{"compound": "V3Fe5Zn2", "space_group": "Cm", "method": "r2SCAN", "V/N [Å3/atom]": 12.6}
{"compound": "La3CuO5", "space_group": "P21/m", "method": "r2SCAN", "V/N [Å3/atom]": 16.9}
{"compound": "GdIrO3", "space_group": "Imma", "method": "r2SCAN", "V/N [Å3/atom]": 13.2}
{"compound": "CeScCdH7", "space_group": "C2/m", "method": "r2SCAN", "V/N [Å3/atom]": 10.0}
{"compound": "Ga2WN4", "space_group": "P3m1", "method": "r2SCAN", "V/N [Å3/atom]": 11.6}
{"compound": "Sc6Si", "space_group": "P21", "method": "r2SCAN", "V/N [Å3/atom]": 23.0}
{"compound": "NiPdF4", "space_group": "P21/c", "method": "r2SCAN+U", "V/N [Å3/atom]": 12.4}
{"compound": "InNbO2F2", "space_group": "Pna21", "method": "HSE06", "V/N [Å3/atom]": 15.9}